Calculated properties

## rhombohedral Y2CO (R-3m, rhombohedral), (10-10) surface plane, 5.0 Å thin film
PBEsol results
electron work function: 3.38 eV